DFT results

We ran EAM (force field) on Pt6MgAl (Fm-3m) and found that its Debye temperature derived from elastic moduli is 255.9 K.

When Li3Mg2BiO6 (C2/m) is calculated with DFT-PBEsol, the Debye temperature derived from elastic moduli is 518.8 K.

We ran N12 on BaPbW₂O₈ (I4̄m2) and found that its Debye temperature derived from elastic moduli is 146.6 K.

We ran DFT-PBEsol on RhB₂ (Pmmn) and found that its Debye temperature derived from elastic moduli is 514.0 K.

We ran DFT-PBEsol on CuBSe₂ (C2/m) and found that its Debye temperature derived from elastic moduli is 241.4 K.

When TlSbBr₆ (C2/m) is calculated with DFT-PBEsol, the Debye temperature derived from elastic moduli is 84.81 K.

When TiCd₂Sn (P4/mmm) is calculated with hybrid DFT (HSE06), the Debye temperature derived from elastic moduli is 271.8 K.

We ran DFT-PBEsol on Mg₂Hg₂ZnS₅ (Cm) and found that its Debye temperature derived from elastic moduli is 233.4 K.

We ran hybrid DFT (HSE06) on Sc3NiCu2 (Cmmm) and found that its Debye temperature derived from elastic moduli is 379.5 K.

We ran DFT-PBEsol on MgPt2Al (I4/mmm) and found that its Debye temperature derived from elastic moduli is 317.9 K.

We ran DFT-PBEsol on ZnSc₂HfO₆ (R3̄) and found that its Debye temperature derived from elastic moduli is 448.9 K.

We ran optB86b-vdW on Au₃Zn (P6̄m2) and found that its Debye temperature derived from elastic moduli is 163.3 K.

We ran DFT-PBEsol on In4AsBi3 (Pmm2) and found that its Debye temperature derived from elastic moduli is 154.2 K.

When MgAs₄O₈ (P1̄) is calculated with DFT-PBEsol, the Debye temperature derived from elastic moduli is 310.1 K.

We ran DFT-PBEsol on MgCd₃S₂Se₂ (Fmm2) and found that its Debye temperature derived from elastic moduli is 211.2 K.

When LaCN2F (Cmcm) is calculated with DFT-PBEsol, the Debye temperature derived from elastic moduli is 402.9 K.